DFT results

r2SCAN on r2SCAN+rVV10 geometries predicts that a surface As atom (bonded to 3 Ga, and to Zr of the adsorbate; 0.1 Å below the adsorbate-free surface's top heavy atom) beside intact adsorbed ZrCp(NMe2)3 on clean GaAs(110) (areal coverage of 0.74 per square nanometer) has a Bader charge of As (ground state) of -0.77 e and a Bader charge of As (with the core hole, counting its charge) of -0.78 e.